Calculated properties

Calculations on TiAl3Mg2S8 (R-3m) (T = 300 K) with DFT-r2SCAN yield a cutoff frequency for 50% of the phonon heat transport of 63 cm^-1 and a cutoff frequency for 90% of the phonon heat transport of 196 cm^-1. With r²SCAN+rVV10, we obtain for Na3GeTe3 (P2_1/c) a r.m.s. amplitude of vibration of sodium parallel to the a axis at 298 K of 0.183 Å, a root-mean-square displacement of sodium atoms along b at 298 K of 0.232 Å, an rms displacement of Na along c at 298 K of 0.221 Å, a r.m.s. amplitude of vibration of germanium parallel to the a axis at 298 K of 0.119 Å, a root-mean-square displacement of germanium atoms along b at 298 K of 0.123 Å and an rms displacement of Ge along c at 298 K of 0.135 Å. With DFT-r2SCAN, we obtain for β-ZnP2O6 a powder d_eff of 0.26 pm/V, a maximum SHG coefficient d for parallel pump and harmonic polarizations of 0.41 pm/V and a Miller coefficient of 0.081 pm/V. Calculations on mobile electrons in PdSO4 (C2/c) with HSE06 + SOC yield a largest ratio of power factor to scattering time at 300 K of 7.3 ×10¹⁰ W/(m K² s), a largest ratio of power factor to scattering time at 600 K of 14 ×10¹⁰ W/(m K² s) and a largest ratio of power factor to scattering time at 900 K of 16 ×10¹⁰ W/(m K² s). With r²SCAN + SOC, we obtain for BaAs2 (Pc) (remark: The undoped crystal's own electrons and holes change the coefficient by 10 μV/K or more up to 10¹⁹ per cm³ at 600 K and up to 10²⁰ at 900 K, and the second set's often at heavier doping and lower temperature too. Those values, of which some even have their sign reversed, hang on the gap, and on giving electrons and holes the same relaxation time. r2SCAN usually makes a gap too narrow. HSE06 gives these bands a gap of 0.82 eV) an undoped Seebeck coefficient along the best-conducting direction at 300 K of -324 μV K⁻¹, an undoped Seebeck coefficient along the best-conducting direction at 600 K of -184 μV K⁻¹, an undoped Seebeck coefficient along the best-conducting direction at 900 K of -142 μV K⁻¹, an intrinsic Seebeck coefficient along the second most conductive axis at 300 K of -388 μV K⁻¹, an intrinsic Seebeck coefficient along the second most conductive axis at 600 K of -198 μV K⁻¹ and an intrinsic Seebeck coefficient along the second most conductive axis at 900 K of -132 μV K⁻¹. With DFT-r2SCAN, we obtain for CaCO3 (P321) (remark: signs depend on the cell's orientation) a bare electronic contribution to r11 of -0.48 pm/V and a bare electronic contribution to r41 of 0.00 pm/V. Calculations on Y2ScAlO6 (P21/c) (at 300 K) with DFT-r2SCAN yield a median free path ℓ of the phonons that carry heat of 58 nm, a median speed of heat-carrying phonons of 4.0 km s⁻¹ and a κ-weighted median phonon relaxation time of 10 ps. With HSE06 + SOC, we obtain for mobile electrons in weinschenkite (YPO4·2H2O) a thermoelectric power (TEP) at 600 K with doping of 1e+18 per cubic centimetre of -504 μV K⁻¹, a thermoelectric power (TEP) at 600 K with doping of 1e+19 per cubic centimetre of -308 μV K⁻¹, a thermoelectric power (TEP) at 600 K with doping of 1e+20 per cubic centimetre of -131 μV K⁻¹ and a thermoelectric power (TEP) at 600 K with doping of 1e+21 per cubic centimetre of -40 μV K⁻¹.